{"compound": "Ta at the coincidence-site interface formed by Mo(110) and 3C-SiC(111) with Si termination", "system": "1 solute per 0.84 nm², 6:5 surface unit cell match, twist angle 19.5°, SiC strain 2.3% and 0.2%", "method": "DFT (PBEsol)", "remark": "the same calculation in r2SCAN missed its lab check; an idealized interface, with no sites tried inside the SiC", "Rice-Wang change in the work of separation per solute atom (negative if embrittling) (solute on the Mo fracture surface) [eV]": 0.10}
{"compound": "Pb-doped monoclinic Hf0.5Zr0.5O2 (P21/c) with Pb on 9.38% of cation sites and charge-compensating vacancies on 4.69% of O sites", "system": "fully relaxed Zr15Hf14Pb3O61 supercell, one special quasi-random structure", "method": "hybrid DFT (HSE06)", "remark": "not checked against measurements", "mean optical permittivity": 4.52}
{"compound": "one Na atom on a free-standing 1H-MoS2 monolayer with a top-bottom S vacancy pair at the closest possible separation", "method": "HSE06+rVV10 on r2SCAN+rVV10 geometries", "remark": "the same calculation in r2SCAN+rVV10 missed its lab check", "binding energy (at its deepest site, against the free atom, positive if bound) [eV]": 2.55, "energy relative to the free atom (at the transition state for passing through) [eV]": 3.42, "energy relative to an adatom on the pristine sheet (at its deepest site) [eV]": -1.09, "energy relative to an adatom on the pristine sheet (at the transition state for passing through) [eV]": 4.88}
{"compound": "gas-phase silylation Pt(MeCp)(CH3)3 + Si2H6 → Pt(MeCp)(SiH3)(CH3)2 + SiH3CH3", "method": "ωB97X-D3(BJ)", "activation entropy at 298 K and 1 bar (from separated reactants, singlet path) [J/(mol K)]": -218.7, "zero-point contribution to the activation enthalpy (from separated reactants, singlet path) [kJ/mol]": 12.5}
{"compound": "oxygen vacancy (V_O) in amorphous InGaZnO4 quenched at 3 K/ps", "system": "model 6 (168 atoms/cell)", "method": "DD-PBE0", "remark": "a learned potential made the glass; not checked against measurements", "transition level below conduction band (+2/0, between each charge's most stable site) [eV]": 0.10}
{"compound": "gaseous TaCl(OMe)⁻", "system": "triplet, anion of: chloro(methoxo)tantalum", "method": "r2SCAN-D4//ωB97X-D3(BJ)", "remark": "the singlet is spin-contaminated, so the true gap is probably about twice this; a ground state's spin is unsure", "electronic energy of the singlet relative to the triplet [eV]": -0.09}
{"compound": "hexagonal Lu8Te", "space_group": "P-62m", "system": "r²SCAN geometry", "method": "DFT (PBEsol)", "product ρλ of resistivity and mean free path (constant mean free path, along a) [×10⁻¹⁶ Ω m²]": 42.5, "product ρλ of resistivity and mean free path (constant mean free path, along c) [×10⁻¹⁶ Ω m²]": 11.1, "product ρλ of resistivity and mean free path (constant mean free path, from the conductivity's mean over directions) [×10⁻¹⁶ Ω m²]": 21.9}
{"compound": "amorphous SiO2 with an OH coverage of 4.1 nm⁻²", "system": "etch step (*O)2SiF2 + HF(g) + H2O(g) → (*O)SiF3 + *OH + H2O(g) (HF breaking the Si-O back bond, with H2O as the proton's relay), site with one Si atom initially bonded to two F (1.58, 1.58 Å) and two O (1.59, 1.61 Å), 1.45 nm² surface cell", "method": "ωB97M-V//r2SCAN+rVV10", "remark": "not checked against measurements; a better way to the gas may need less; one patch of a glass that a learned potential made; one site of one small amorphous model; the reference surface relaxed to a lower form; the surface is metastable, as it has a lower form", "desorption energy of the gaseous product [eV]": 0.68}
{"compound": "BaF2(111) slab", "system": "reaction Ba(acac)* + F* + Sn(acac)2(g) → Ba(acac)2* + SnF(acac)(g) at a top Ba atom (originally bonded to 7 F), 1.48 nm² surface cell", "method": "r2SCAN+rVV10", "remark": "not checked against measurements", "reaction energy of the ligand's uptake [eV]": -0.09}
{"compound": "P42/nmc-phase Hf0.5Zr0.5O2 whose cation sites are 6.25% La and whose anion sites are 3.12% F", "system": "fully relaxed Hf15Zr15La2O62F2 supercell, one special quasi-random structure", "method": "DFT (PBEsol)", "remark": "not checked against measurements", "shortest edge of the pseudocubic cell [Å]": 5.095, "middle edge of the pseudocubic cell [Å]": 5.113, "longest edge of the pseudocubic cell [Å]": 5.203}
{"compound": "second intermediate in the aqueous cleavage of the Si-Si bond of SiF-Si at a corner of a ten-atom cage cut from silicon and capped with H, as on a (111) face (a cluster model of silicon) by F⁻", "system": "3 further explicit waters, etchant at 1 mol/L, associative path; at this point: with the bond broken and a new group on the center", "method": "B3LYP-D4/C-PCM", "Si-Si distance (bond to the leaving group) [Å]": 3.784}
{"compound": "an O vacancy with added 2 H near the interface of amorphous Al2O3 on amorphous InGaZnO4", "system": "6.6 Å into the amorphous InGaZnO4 from interface 2", "method": "hybrid DFT (HSE06)", "remark": "one site in one model", "net spin moment (charge state +2) [μB]": 0.00}